Computed values

| crystal | symmetry | case | functional | remark | result |
|---|---|---|---|---|---|
| Tl-substituted GaAs (F-43m, 3.12% Tl occupancy on the Ga site, 6.9×10²⁰ cm⁻³) | - | periodic array of neutral dopants, at the undoped r2SCAN lattice, no spin-orbit coupling | LAK on r²SCAN geometries | not checked against measurements | band velocity relative to the undoped band's (corrected for the array's band folding, conduction band, at the level that one electron per dopant would reach) 0.99; spectral weight kept by the unfolded band (conduction band, at the level that one electron per dopant would reach) 97 %; share of the band on Tl (conduction band, at the level that one electron per dopant would reach) 4.4 %; share of the band on the replaced atom before doping (conduction band, at the level that one electron per dopant would reach) 1.9 % |
| θ-Al2O3 | C2/m | vacancy of Al next to interstitial H, charge -1, spin 1/2, on the Al site with 4 O at a mean 1.77 Å, about Cs symmetry, nucleus: O with 2 Al at 1.89 to 1.90 Å, with the most spin | DD-PBE0 on HSE06 geometries | - | isotropic ¹⁷O hyperfine coupling a -54.8 MHz; axial ¹⁷O hyperfine coupling b (A∥ = a + 2b) -135 MHz; quadrupole coupling eQVzz/h of ¹⁷O -15.7 MHz; net spin on the atom (in its Voronoi cell) 0.918 electrons |